CaIrB [C2/m], Ta substituting for Ca, 1 in 12
functional: r²SCAN
remark: doubtful: the cells may differ in a second way, such as a distortion that only some of them made, so their differences needn't come from the stated change
average bond length at the dopant site (17 nearest neighbors): 3.183 Å